Simulation summary

Formula	Space group	Case	Method	Result
laffittite (AgHgAsS3)	-	-	SCAN	average electron effective mass 0.54 m_0
La2NiAl8	P4/mmm	-	MACE-MPA-0 (machine-learned potential)	lowest ω_opt(Γ) (< 0 if imaginary) 62.83 cm-1
GaAlNAs	P3m1	-	DFT-PBEsol	density of states within about 0.2 eV of the Fermi energy 0.136 states/eV per atom; mean Fermi velocity ⟨v_F⟩ 4.192 10⁵ m/s
Cs2TiCl6	Fm-3m	at 6 GPa	DFT-HSE06	theoretical direct gap E_g,dir 3.516 eV